Computed values

Within rVV10, an ultrathin sheet of Pt3TeS5 (Cm) (N = 2 layers) is found to have a cleaving energy of 0.53 J m⁻².
Within HSE, EuIn2 (Imma) is found to have a net magnetic moment μ of 2.37 μB/atom.
Within r²SCAN, MnRhCl6 (C2) (remark: doubtful: it includes the strain energy of another functional's geometry) is found to have a formation enthalpy of -1.08 eV atom⁻¹.
Sc6Rh5Ge (Immm) was studied in PET-MAD-S 1.6 (machine-learned potential), where its formation enthalpy equals -1.03 eV atom⁻¹.
Within HSE, the (100) surface of Zr4NbN4 (I4/m) (14.1 Å film) is found to have a density of states within about 0.2 eV of the Fermi energy of 0.276 states/eV per atom.
Ta3Mo3CN5 (P2) was studied in GGA-PBEsol, where its longitudinal wave velocity of the polycrystalline aggregate equals 7.442 km/s, its transverse acoustic velocity vT in polycrystalline form equals 4.368 km/s and its θD from the mean sound velocity equals 662.0 K.
Ni5AlSeS (Cmcm) was studied in DFT-LDA (remark: doubtful: it includes the strain energy of another functional's geometry), where its mixing energy relative to Ni5AlSe2 and Ni5AlS2 in the I4/mmm structure equals -1.641 meV/atom.
Within HISS, PtIn5 (Fmmm) is found to have a density of states within about 0.4 eV of the Fermi energy of 0.178 states/eV per atom.
A zirconium-on-bismuth substitution in rhombohedral Ba2BiTaO6 (1 of 4 replaced) was studied in GGA-PBEsol, where its energy of substitution equals -4.89 eV.
A thin (110)-oriented layer of BaZn (thickness ~11 Å, Zr replacing the outermost Ba atoms) was studied in MS-PBEl, where its E_vac − EF equals 3.61 eV.
Within GGA-PBEsol, the (010) surface of Na2HOBr (P21/m) (3.7 Å film) (remark: doubtful: this method may have relaxed the cell to another structure than the given one) is found to have a CBM depth below vacuum of 2.20 eV.
the BaAg4As2(001) surface (P4_2/mnm) (6.4 Å thick film) was studied in r²SCAN, where its surface energy equals 0.73 J m⁻².
Within DFT-LDA, the (11-20) surface of V4ZnAlC2 (P-6m2) (4.3 Å film) (remark: doubtful: it includes the strain energy of another functional's geometry) is found to have a surface energy of 3.15 J m⁻².
Y3UBi4 (Pm-3m) was studied in PET-OMat-S (machine-learned potential), where its formation enthalpy equals -0.61 eV atom⁻¹.
the MnAuO3(100) surface (P2_1/m) (4.4 Å thick film) was studied in GGA-PBEsol (remark: not the ground state), where its E_vac − E_VBM equals 6.06 eV.
Within GGA-PBEsol, PbTi2O5 (Pmmn) is found to have a transverse acoustic velocity vT in polycrystalline form of 2.474 km/s and a θD from the mean sound velocity of 340.8 K.
Within r²SCAN, the neutral gold vacancy in ordered Mg1.5Zn0.5Au (P4/mmm) (cell size N_atoms = 24) is found to have an average outward movement of the atoms coordinating the defect site of -0.022 Å and a maximum host-atom displacement of 0.087 Å.
Within r2SCAN+D4, an oxygen-on-fluorine substitution in scheelite-type LiBiF4 (1 of 16 replaced) is found to have an energy of substitution of 3.81 eV.
Within GGA-PBEsol, the (10-10) surface of Sc2Hf3N4 (P-3m1) (11.0 Å film) is found to have a surface energy of 2.90 J m⁻².
Within HSE, the Y2FeCo3(10-10) surface (P6_3/mmc) (8.8 Å thick film) (remark: doubtful: the cells may be in different spin or electronic states, so their differences needn't come from the stated change) is found to have a net magnetic moment μ of 1.10 μB/atom.
Within HSE03+SOC, Zr4Ta2Si3C2 (C2) is found to have a density of states within about 0.4 eV of the Fermi energy of 0.337 states/eV per atom and a mixing energy relative to Zr4Ta2C5 and Zr4Ta2Si5 in the C2/m structure of 213.1 meV/atom.
the Mg6Pt5Ag(001) surface (P2/m) (13.7 Å thick film) was studied in r2SCAN+D3(BJ), where its surface energy equals 1.66 J m⁻².
Within GGA-PBEsol, a zinc-on-titanium substitution (site 2 of 2) in TiAl3 (titanium trialuminide) (I4/mmm) (Zn doping level: 25%) is found to have a density of states within about 0.4 eV of the Fermi energy of 0.470 states/eV per atom.
Within optB88-vdW, the K2LiGaAs2(110) surface (Cmce) (4.8 Å thick film) is found to have an E_vac − E_VBM of 3.20 eV.